Calculated properties

Q: What does r²SCAN give for K1 O6 W2 [P4/m] (wavelength: 633, thickness: 10)?
A: The reflectance difference between polarizations at 633 nm is 71 points, the volume-normalized absorption cross-section of a small spherical particle in water, averaged over λ = 400–700 nm is 3.1 μm² per μm³, the volume-normalized absorption cross-section of a small spherical particle in water, averaged over λ = 700–1350 nm is 38.2 μm² per μm³ and the imaginary part of the interband dielectric function averaged over 800–2500 nm is 6.0.

Task: estimate the GGA-PBEsol result for Ca7 Ge1 Ni1 [P-6m2] (wavelength: 633, thickness: 10).
Answer: reflectance difference between polarizations at 633 nm 9 points, volume-normalized absorption cross-section of a small spherical particle in water, averaged over λ = 400–700 nm 66.5 μm² per μm³, volume-normalized absorption cross-section of a small spherical particle in water, averaged over λ = 700–1350 nm 8.0 μm² per μm³ and imaginary part of the interband dielectric function averaged over 800–2500 nm 18.1

Task: estimate the GGA-PBEsol result for Ag1 Ba1 O2 [P4/mmm] (wavelength: 633, thickness: 200).
Answer: reflectance difference between polarizations at 633 nm 30 points

Q: What does GGA-PBEsol give for Br1 C1 Y1 [C2/m] (wavelength: 633, thickness: 10)?
A: The reflectance difference between polarizations at 633 nm is 76 points.

Q: What does GGA-PBEsol give for Au5 Ge5 Li1 Mg4 [I-4] (wavelength: 633, thickness: 10)?
A: The reflectance difference between polarizations at 633 nm is 0 points.

Q: What does GGA-PBEsol give for Mo2 O6 Pb1 [P4/mmm] (wavelength: 633, thickness: 10)?
A: The reflectance difference between polarizations at 633 nm is 41 points and the color coordinate difference a* − b* is 29.